crystal; symmetry; method; ΔHf [eV per atom]; lab value
CsCl-type TlI; No. 221; BLYP; -0.69; TlI (Cmcm): formation enthalpy -123.8 kJ/mol (298 K)
C40 VSi2; -; revPBE+D3; -0.72; formation enthalpy -125.6 kJ/mol (hexagonal)
CuCdSe2O6; No. 14; rev-vdW-DF2; -0.91; -
Al5Co2; No. 194; B3LYP; -0.41; formation enthalpy -70 kcal/mol (298 K)
FeTe2O5Br; P21/c; r2SCAN+D4; -1.19; -
Pb4Ga4GeS12; P-421c; BLYP; -0.62; -
tetragonal FeTe; -; vdW-DF3-opt2; -0.03; -
α-NiS; No. 194; r2SCAN0; -1.04; formation enthalpy -92.8 kJ/mol (NiAs type, 298 K)